Ag9Ga2Sn (space group P-3m1) by MS2 (remark: doubtful: it includes the strain energy of another functional's geometry) => energy of mixing ΔE_mix (reference states: Ag3Ga and Ag3Sn, both in space group Pm-3m) 7.041 meV/atom